With non-spin-polarized r2SCAN+rVV10//rev-vdW-DF2 in VASP, we obtain for the surface reaction HCHO_ads → HCO_ads + H_ads on single-crystal Ir(111) (remark: the same calculation in rev-vdW-DF2 missed its lab check; these minima needn't be the lowest) an E_a (forward, from the last local minimum before the TS) of 0.080 eV and a transition-state energy relative to the local minimum just after it on the reaction path of 0.659 eV.

Calculations on the reaction H2* + Cl* → HCl* + H* on β-Mo2N(001) with non-spin-polarized r2SCAN+rVV10//rev-vdW-DF2 (remark: the same calculation in rev-vdW-DF2 missed its lab check; these minima needn't be the lowest) yield an E_a (forward, from the last local minimum before the TS) of 1.886 eV and a transition-state energy relative to the local minimum just after it on the reaction path of 0.030 eV.

Calculations on cyclo[CCCHCHCHCH]* → CCHCHCHCHC* on Ru(10-15) with non-spin-polarized r2SCAN+rVV10//rev-vdW-DF2 in VASP (remark: the same calculation in rev-vdW-DF2 missed its lab check; these minima needn't be the lowest) yield an E_a (forward, from the last local minimum before the TS) of 0.538 eV and a transition-state energy relative to the local minimum just after it on the reaction path of 1.293 eV.

Calculations on cyclo[C(CHC)CHCHCHCH]* → CHCHCHCHCCHC* on Rh(111) with non-spin-polarized r2SCAN+rVV10//rev-vdW-DF2 in VASP (remark: the same calculation in rev-vdW-DF2 missed its lab check; these minima needn't be the lowest) yield an E_a (forward, from the last local minimum before the TS) of 1.163 eV and a transition-state energy relative to the local minimum just after it on the reaction path of 0.954 eV.

Calculations on cleavage of adsorbed CNH into adsorbed CN and H on ScSi(010) with non-spin-polarized r2SCAN+rVV10//rev-vdW-DF2 (remark: the same calculation in rev-vdW-DF2 missed its lab check; these minima needn't be the lowest) yield an E_a (forward, from the last local minimum before the TS) of 0.143 eV and a transition-state energy relative to the local minimum just after it on the reaction path of 1.603 eV.

Calculations on the reaction CH2C* → CH2* + C* on MnP-type RhSi(011) with non-spin-polarized r2SCAN+rVV10//rev-vdW-DF2 in VASP (remark: the same calculation in rev-vdW-DF2 missed its lab check; these minima needn't be the lowest) yield an E_a (forward, from the last local minimum before the TS) of 1.448 eV and a transition-state energy relative to the local minimum just after it on the reaction path of 0.191 eV.

With non-spin-polarized r2SCAN+rVV10//rev-vdW-DF2, we obtain for the reaction SiH* → H* + Si* on CsCl-type RuSi(110) (remark: the same calculation in rev-vdW-DF2 missed its lab check; these minima needn't be the lowest) an E_a (forward, from the last local minimum before the TS) of 0.193 eV and a transition-state energy relative to the local minimum just after it on the reaction path of 0.252 eV.

Calculations on the reaction CH3O* → CH3* + O* on NiSi2(111) with non-spin-polarized r2SCAN+rVV10//rev-vdW-DF2 (remark: the same calculation in rev-vdW-DF2 missed its lab check; these minima needn't be the lowest) yield an E_a (forward, from the last local minimum before the TS) of 2.483 eV and a transition-state energy relative to the local minimum just after it on the reaction path of 2.272 eV.

Calculations on the reaction CH4* → CH3* + H* on tetragonal WSi2(112) with non-spin-polarized r2SCAN+rVV10//rev-vdW-DF2 (remark: the same calculation in rev-vdW-DF2 missed its lab check; these minima needn't be the lowest) yield an E_a (forward, from the last local minimum before the TS) of 1.401 eV and a transition-state energy relative to the local minimum just after it on the reaction path of 1.806 eV.

With non-spin-polarized r2SCAN+rVV10//rev-vdW-DF2, we obtain for the surface reaction CH3NH2_ads → CH3NH_ads + H_ads on single-crystal Cu(111) (remark: the same calculation in rev-vdW-DF2 missed its lab check; these minima needn't be the lowest) an E_a (forward, from the last local minimum before the TS) of 1.589 eV and a transition-state energy relative to the local minimum just after it on the reaction path of 0.911 eV.

With non-spin-polarized r2SCAN+rVV10//rev-vdW-DF2, we obtain for the reaction CCHCHCHCC* → CCHCHCHC* + C* on Al3Sc(111) (remark: the same calculation in rev-vdW-DF2 missed its lab check; these minima needn't be the lowest) an E_a (forward, from the last local minimum before the TS) of 0.675 eV and a transition-state energy relative to the local minimum just after it on the reaction path of 0.378 eV.

Calculations on the reaction CH2CCH2* → CH2CCH* + H* on tetragonal MoSi2(110) with non-spin-polarized r2SCAN+rVV10//rev-vdW-DF2 in VASP (remark: the same calculation in rev-vdW-DF2 missed its lab check; these minima needn't be the lowest) yield an E_a (forward, from the last local minimum before the TS) of 0.680 eV and a transition-state energy relative to the local minimum just after it on the reaction path of 0.191 eV.

With non-spin-polarized r2SCAN+rVV10//rev-vdW-DF2, we obtain for cleavage of adsorbed CH3C(CH2)CH3 into adsorbed CH3C(CH2)CH2 and H on Al3Ta(110) (remark: the same calculation in rev-vdW-DF2 missed its lab check; these minima needn't be the lowest) an E_a (forward, from the last local minimum before the TS) of 0.981 eV and a transition-state energy relative to the local minimum just after it on the reaction path of 1.269 eV.

Calculations on the cleavage of Al(C2H5)2F adsorbed on RuAl(100) into Al(C2H5)F and C2H5 surface species with non-spin-polarized r2SCAN+rVV10//rev-vdW-DF2 in VASP (remark: the same calculation in rev-vdW-DF2 missed its lab check; these minima needn't be the lowest) yield an E_a (forward, from the last local minimum before the TS) of 1.167 eV and a transition-state energy relative to the local minimum just after it on the reaction path of 0.059 eV.

Calculations on the reaction C2H5* → CH3* + CH2* on C54-TiSi2(111) with non-spin-polarized r2SCAN+rVV10//rev-vdW-DF2 in VASP (remark: the same calculation in rev-vdW-DF2 missed its lab check; these minima needn't be the lowest) yield an E_a (forward, from the last local minimum before the TS) of 2.009 eV and a transition-state energy relative to the local minimum just after it on the reaction path of 1.757 eV.

Calculations on cleavage of adsorbed PH2 into adsorbed PH and H on RhAl(110) with non-spin-polarized r2SCAN+rVV10//rev-vdW-DF2 in VASP (remark: the same calculation in rev-vdW-DF2 missed its lab check; these minima needn't be the lowest) yield an E_a (forward, from the last local minimum before the TS) of 0.074 eV and a transition-state energy relative to the local minimum just after it on the reaction path of 0.323 eV.